Q: What does WC give for IrAgCd4In2 (R3m)?
A: The N(E) within ~0.2 eV of E_F is 0.360 states/eV per atom.

Q: What does DFT (PBE) give for NiAgCu2In2 (P-6m2)?
A: The N(E) within ~0.2 eV of E_F is 0.329 states/eV per atom.

Task: estimate the DFT-LDA result for Tl3TiF6 (No. 225).
Answer: N(E) within ~0.2 eV of E_F 0.749 states/eV per atom, DOS spin polarization near E_F 70.04 % and largest on-site spin moment 0.371 μB

Task: estimate the LAK result for CoSb (No. 194) (lattice fixed to that of CoAs).
Answer: N(E) within ~0.2 eV of E_F 0.426 states/eV per atom, average Fermi velocity 7.001 10⁵ m/s and largest on-site spin moment 0.000 μB

Task: estimate the DFT (PBE) result for ZrTa2W2Cr (No. 12).
Answer: N(E) within ~0.2 eV of E_F 0.505 states/eV per atom

Task: estimate the DFT (PBEsol) result for NiSi2 (Fm-3m) (-2% uniaxial strain along [111]).
Answer: N(E) within ~0.2 eV of E_F 0.301 states/eV per atom, average Fermi velocity 6.400 10⁵ m/s, total energy per atom referenced to zero strain 3.643 meV/atom and tension-positive uniaxial stress -4.499 GPa

Q: What does r2SCAN+rVV10 give for In (I41/amd)?
A: The N(E) within ~0.2 eV of E_F is 0.518 states/eV per atom and the average Fermi velocity is 13.56 10⁵ m/s.

Task: estimate the DFT-LDA result for PtGe (P213).
Answer: N(E) within ~0.2 eV of E_F 0.307 states/eV per atom

Task: estimate the DFT (PBEsol) result for CoAl3 (No. 221) (-2.4% [111] uniaxial strain).
Answer: N(E) within ~0.2 eV of E_F 0.372 states/eV per atom, total energy per atom referenced to zero strain 4.801 meV/atom and tension-positive uniaxial stress -4.978 GPa

Task: estimate the rSCAN result for Ag3CuSn2 (No. 71).
Answer: N(E) within ~0.2 eV of E_F 0.315 states/eV per atom

Q: What does DFT (PBE) give for Fe4RhCo3 (P4/mmm) (at 9 GPa)?
A: The N(E) within ~0.2 eV of E_F is 0.756 states/eV per atom, the DOS spin polarization near E_F is -60.44 % and the largest on-site spin moment is 2.812 μB.

Task: estimate the DFT (PBEsol) result for CoNi3Al4 (No. 123).
Answer: N(E) within ~0.2 eV of E_F 0.473 states/eV per atom

Q: What does LAK give for PtGe2 (No. 58) (+1.5% shear, axes [010] and [100])?
A: The N(E) within ~0.2 eV of E_F is 0.342 states/eV per atom.

Task: estimate the DFT (PBEsol) result for FePd3 (No. 47).
Answer: N(E) within ~0.2 eV of E_F 0.786 states/eV per atom, average Fermi velocity 3.691 10⁵ m/s, DOS spin polarization near E_F -43.16 %, Hill-averaged shear modulus G_H 70.88 GPa, Hill-averaged Young's modulus 190.1 GPa and largest on-site spin moment 3.126 μB
As measured, FePd3 (Cu3Au type, Pm-3m) has an ordered moment of 2.73 μB (for Fe, 300 K, neutron diffraction and magnetization).

Task: estimate the DFT-LDA result for Co3Pd4Ni3 (No. 8).
Answer: N(E) within ~0.2 eV of E_F 1.238 states/eV per atom, DOS spin polarization near E_F -74.62 % and largest on-site spin moment 1.831 μB

Task: estimate the r2SCAN+rVV10 result for NiIn3 (No. 71).
Answer: N(E) within ~0.2 eV of E_F 0.409 states/eV per atom

Task: estimate the PBE+D3 result for AuTe2I (No. 51) (-2.4% strain along the [010] axis, no transverse cell relaxation) (remark: doubtful).
Answer: N(E) within ~0.2 eV of E_F 0.162 states/eV per atom

Q: What does rSCAN give for In2CN (No. 166)?
A: The N(E) within ~0.2 eV of E_F is 0.345 states/eV per atom.

Task: estimate the DFT (PBE) result for ordered Ti0.5Zr0.5C (No. 123).
Answer: N(E) within ~0.2 eV of E_F 0.156 states/eV per atom, average Fermi velocity 4.834 10⁵ m/s, Hill-averaged shear modulus G_H 165.2 GPa, Hill-averaged Young's modulus 399.5 GPa, second-order elastic constant C11 442.8 GPa and second-order elastic constant C12 133.4 GPa

Q: What does r2SCAN meta-GGA give for Ti2Mo2CN (No. 119)?
A: The N(E) within ~0.2 eV of E_F is 0.801 states/eV per atom.

Task: estimate the r2SCAN meta-GGA result for ZrV2SSe5 (No. 156) (ε_biax = -2.4% in the (0001) plane).
Answer: N(E) within ~0.2 eV of E_F 0.393 states/eV per atom, DOS spin polarization near E_F 62.52 % and largest on-site spin moment 1.302 μB

Task: estimate the DFT-LDA result for LiZr2NiIn (Cmmm) (-0.5% biaxial strain in the (001) plane).
Answer: N(E) within ~0.2 eV of E_F 0.807 states/eV per atom, total energy per atom referenced to zero strain 0.271 meV/atom and average in-plane stress (tensile positive) -0.442 GPa

Task: estimate the r2SCAN meta-GGA result for CsCl-type LiAu (No. 221).
Answer: N(E) within ~0.2 eV of E_F 0.226 states/eV per atom

Task: estimate the BLYP result for ordered W0.5Mo0.5N (No. 187) (ε_biax = +1% in the (0001) plane).
Answer: N(E) within ~0.2 eV of E_F 0.616 states/eV per atom, average Fermi velocity 5.542 10⁵ m/s, total energy per atom referenced to zero strain 3.317 meV/atom and average in-plane stress (tensile positive) 5.487 GPa